- Zr diffusion along the coincident-site Mo(110)/TiN(111) heterointerface (Ti-terminated TiN), matched at 14:13 surface cells, rotated by 0.8°, TiN strained by 0.2% and -2.7%: RPBE (remark: the same calculation in r2SCAN missed its lab check; an idealized interface) E(substitutional Zr) − E(most stable Zr state there) 0.00 eV, energy of the Zr–vacancy complex on Mo sites above the most stable Zr configuration there 2.18 eV
- Zr hopping along the Ir/TiN coincidence interface (Ir(111) ∥ TiN(111), Ti-terminated), matched at 16:13 surface cells, rotated by 13.9°, TiN strained by 0.8% and 0.8%: GGA-PBEsol (remark: the same calculation in r2SCAN missed its lab check; an idealized interface) E(substitutional Zr) − E(most stable Zr state there) 0.00 eV